DFT results

Within transition-state theory on r²SCAN+rVV10 (no better than guessing on published processes), the initial uptake of HfCl4 after the inhibitor butylphosphonic acid (100 Pa; a layer with a one-molecule gap in each cell wherever it stays) on amorphous MoO3 with 4.1 OH per nm² (a model of molybdenum's native oxide) versus amorphous SiO2 with 4.1 OH per nm² (precursor at 10 Pa) (remark: this method missed its lab check on sticking probabilities; first steps on ideal surfaces, not a film's selectivity; one patch of a glass that a learned potential made; the slab has a lower form; this approach missed its lab check on selectivity; uptake on SiO2 may be too high; uptake on oxidised Mo is rough) is found to have a log10 of the uptake rate on oxidised Mo over that on SiO2 at 150 °C of 0.0, a log10 of the uptake rate on oxidised Mo over that on SiO2 at 250 °C of 0.0 and a log10 of the uptake rate on oxidised Mo over that on SiO2 at 350 °C of 0.0.